Computed values

AgCrS2 (#160), (11-20) face, 5.2 Å slab; LDA; maximum local spin moment: 3.113 μ_B
WVS3Se (#156), Bi_Se defect, substituted fraction x = 1/4; LDA; maximum local spin moment: 0.001 μ_B
Al4B24CN27 (#1); r2SCAN+rVV10; maximum local spin moment: 0.263 μ_B
Hf3ZrO8 (#25), Y_Hf defect (site 1 of 2), substituted fraction x = 1/6; SCAN; maximum local spin moment: 0.097 μ_B